Calculated properties

GGA-PBEsol run on BeNi (Pm-3m), (110) surface, 7.3 Å film finished: surface energy = 2.6 J/m2
GGA-PBE run on cubic hafnium orthosilicate (HfSiO4) (F-43m, #216), (110)-oriented surface, 5.8-Å-thick slab (remark: doubtful: it includes the strain energy of another functional's geometry) finished: surface energy = 1.5 J/m2